First-principles data

r2SCAN+rVV10 gives MoO2Cl2 adsorbed on a full inhibitor layer of acetylacetone (enol) (bound by Hacac + OH* → C5H7O2* + H2O; 2.8 per nm²) on (0001) surface of wurtzite CoO bearing 5.7 bridging OH groups per square nanometre, representing cobalt native oxide (1.40 nm² of surface per supercell) a minimum interatomic distance between O of the adsorbed molecule and Co of the substrate surface of 1.97 Å, a minimum interatomic distance between Mo of the adsorbed molecule and O of the substrate surface of 1.80 Å, a height of the precursor Mo atom above the topmost heavy atom of the undisturbed layer of -1.7 Å and a net molecular charge in the adsorbed state (Bader partitioning) of -0.65 e.